[r2SCAN+SOC] ordered Mg0.5Zn1.5LaAl2 (P-4m2): E_f = -0.43 eV per atom
[BLYP] barium monoxide (F-43m): calculated band-gap energy = 2.26 eV [observed: BaO (Fm-3m): band gap 3.9 eV]
[DFT (r2SCAN)] Y3PtAl3Sn2 intermetallic (P-62m), in the Y3CoAl3Sn2 lattice: calculated band-gap energy = 0.00 eV
[hybrid DFT (HSE06)] Sr3CaSe8 (P2), +2.4% uniaxial strain along [001]: lowest ω_opt(Γ) (< 0 if imaginary) = 52.11 cm-1
[r2SCAN+D3(BJ)] In2Al3GaAs4P2 (Cm), at 4 GPa: calculated band-gap energy = 1.13 eV
[DFT (r2SCAN)] ordered Ba1.5Sr0.5GeSe4 (Pm): harmonic mean of the directional hole effective masses = 0.503 m_0, ω_max(Γ) of the simulation cell = 293.6 cm-1
[DFT (PBEsol)] CoIr3Sb4TeSe3 (R3): harmonic mean of the directional hole effective masses = 0.379 m_0, G_VRH = 81.41 GPa, Young's modulus E in the Hill approximation = 203.5 GPa, C11 = 244.6 GPa, C12 = 87.16 GPa, C13 = 84.42 GPa
[SevenNet-l3i5 (machine-learned potential)] zincblende cadmium selenide (F-43m), uniaxially strained by -1.5% along [110]: lowest ω_opt(Γ) (< 0 if imaginary) = 162.0 cm-1
[B3PW91] Cs2ZnF4 (cesium zinc fluoride) (I4/mmm): calculated minimum direct energy gap = 8.032 eV
[DFT-LDA] BaLa (P-3m1), on the lattice of BaSr: DOS within ~0.2 eV of E_F = 1.826 states/eV per atom
[PET-OMAD-S (machine-learned potential)] Tl2SBr6 (Fm-3m): E_f = -0.51 eV per atom
[rigid-ion Morse (force field)] post-perovskite magnesium metagermanate (Cmcm), (100) biaxial strain, ε_∥ = +1%, ε_⊥ = 0: total energy per atom referenced to zero strain = 2.540 meV/atom, mean in-plane normal stress in the tension-positive convention = 4.208 GPa
[DFT (PBEsol)] SrClBr (R-3m), (11-20) biaxial strain, ε_∥ = +1%, ε_⊥ = 0: calculated minimum direct energy gap = 4.810 eV
[hybrid DFT (HSE06)] AgCu2Pt intermetallic (P-6m2) (remark: doubtful: it includes the strain energy of another functional's geometry): E_f = -0.05 eV per atom
[rSCAN] TiRu3 intermetallic (Pm-3m): volume per atom = 14.0 Å3/atom
[rigid-ion Morse (force field)] TiGeO4 (C2221) (remark: doubtful): volume per atom = 22.0 Å3/atom
[DFT (r2SCAN)] Ta2TiIr intermetallic (Fm-3m) (remark: without LO-TO splitting): highest phonon wavenumber at q = 0 (without LO–TO splitting) = 265 cm-1
[MACE-MPA-0 (machine-learned potential)] Ca2NbO3 (C2/m): bulk modulus B_0 = 154 GPa
[DFT (r2SCAN)] LiAgPb2I6 (R3), at 4 GPa (remark: without LO-TO splitting): highest phonon wavenumber at q = 0 (without LO–TO splitting) = 258 cm-1
[r2SCAN+SOC] CsNa2SbS4 (I-42m): effective mass of electrons = 1.02 m_0
[vdW-DF3-opt2] Ba2NaO3 (barium sodium oxide) (Immm): volume per atom = 18.6 Å3/atom
[vdW-DF2] YAsTe (P4/nmm): DOS within ~0.2 eV of E_F = 0.384 states/eV per atom
[vdW-DF-cx] ordered RhCd0.5Hg1.5 (Cmmm): DOS within ~0.2 eV of E_F = 0.384 states/eV per atom
[hybrid DFT (HSE06)] Hf2ZnN (Cmcm): DOS within ~0.2 eV of E_F = 0.286 states/eV per atom
[DFT-LDA] LaIn2O4I (P4/mmm): E_f = -2.10 eV per atom
[DFT (PBEsol)] Ba2ScBiO6 (barium scandium bismuth oxide) (R-3) (remark: doubtful: the cell is unstable against strain in DFT): bulk modulus B_0 = 128 GPa
[DFT (PBEsol)] Ni5ZnSe (P4/mmm): resistivity ρ at 300 K = 27.1 μΩ cm
[DFT-LDA] AgAsSnS4 (Imma) (remark: doubtful: it includes the strain energy of another functional's geometry): E_f = -0.33 eV per atom
[HSE03+SOC] ordered CdGe0.5Si0.5As2 (I-4): calculated minimum direct energy gap = 0.729 eV
[PET-OMAD-S (machine-learned potential)] CuSbS (C2/m), pressure: 3 GPa: lowest ω_opt(Γ) (< 0 if imaginary) = 46.71 cm-1
[TM] AuAsCO (P21/m): calculated band-gap energy = 1.00 eV
[HISS] Co3Si (cobalt silicide) (Pm-3m) (remark: without LO-TO splitting): highest phonon wavenumber at q = 0 (without LO–TO splitting) = 321 cm-1